SnSi3 [Cmcm], -0.75% biaxial strain in the (100) plane by GGA-PBEsol → density of states within about 0.2 eV of the Fermi energy 0.199 states/eV per atom, mean in-plane stress (negative in compression) -0.874 GPa